DFT results

HSE12 gives PtGe2 [Pnnm] (+2.4% uniaxial strain along [001]) a D(E) averaged from about 0.2 eV below to about 0.2 eV above EF of 0.259 states/eV per atom, a strain energy Es of 4.083 meV atom⁻¹ and a uniaxial normal stress (compression negative) of 2.624 GPa. r²SCAN gives MgHfPtZn intermetallic [F-43m] (at a pressure of 15 GPa) a D(E) averaged from about 0.2 eV below to about 0.2 eV above EF of 0.380 states/eV per atom and an average Fermi velocity of 4.326 10⁵ m/s. r²SCAN gives HfNiCuIn intermetallic [F-43m] (-3% biaxial strain parallel to (001), zero out-of-plane strain) a D(E) averaged from about 0.2 eV below to about 0.2 eV above EF of 0.370 states/eV per atom, an average Fermi velocity of 4.586 10⁵ m/s, a strain energy Es of 29.89 meV atom⁻¹ and a direction-averaged in-plane stress σip (positive for tension) of -11.18 GPa. LDA gives MgTiCuZn intermetallic [F-43m] ((110)-plane biaxial strain: +3%) a D(E) averaged from about 0.2 eV below to about 0.2 eV above EF of 0.528 states/eV per atom, an average Fermi velocity of 4.146 10⁵ m/s, a strain energy Es of 17.57 meV atom⁻¹ and a direction-averaged in-plane stress σip (positive for tension) of 5.972 GPa. HSE06 gives Fe4Sn3 [I4/mmm] a D(E) averaged from about 0.2 eV below to about 0.2 eV above EF of 0.391 states/eV per atom, a spin polarization P close to the Fermi level of -31.16 % and a max. atomic spin moment ms of 3.126 Bohr magnetons. LDA gives MgYPdRh intermetallic [F-43m] (in the MgYPdAg lattice) a D(E) averaged from about 0.2 eV below to about 0.2 eV above EF of 0.493 states/eV per atom and an average Fermi velocity of 4.732 10⁵ m/s. mBEEF gives Ta2MoIr intermetallic [Fm-3m] (in the Ta2NbIr lattice) a D(E) averaged from about 0.2 eV below to about 0.2 eV above EF of 0.714 states/eV per atom and an average Fermi velocity of 4.416 10⁵ m/s. WC gives Sc4Co [I4/m] a D(E) averaged from about 0.2 eV below to about 0.2 eV above EF of 1.242 states/eV per atom. r2SCAN+SOC gives CoCu intermetallic [Pm-3m] a D(E) averaged from about 0.2 eV below to about 0.2 eV above EF of 0.898 states/eV per atom, a max. atomic spin moment ms of 1.808 Bohr magnetons and a highest atom-resolved orbital moment mL in absolute value of 0.104 Bohr magnetons. PBEsol gives Sn2AsTe [R-3m] a D(E) averaged from about 0.2 eV below to about 0.2 eV above EF of 0.564 states/eV per atom, a ħω_p (directional average) of 6.835 eV, a Drude ħω_p (ab-plane component) of 7.123 eV, a Drude plasma energy ħω_p along the c axis of 6.218 eV, a product of resistivity and electron mean free path, averaged over directions of 9.706 10⁻¹⁶ Ω m² and a basal-plane resistivity scaling figure of merit (ρ0λ) of 9.037 10⁻¹⁶ Ω m². HSE06 predicts that Nb3Ru4Al [Cmmm] (remark: doubtful: the k-mesh, or the interpolation on it, may be too coarse) has a D(E) averaged from about 0.2 eV below to about 0.2 eV above EF of 0.482 states/eV per atom. r2SCAN+SOC gives PtPd2Cd intermetallic [P4/mmm] a D(E) averaged from about 0.2 eV below to about 0.2 eV above EF of 0.809 states/eV per atom and an average Fermi velocity of 3.778 10⁵ m/s.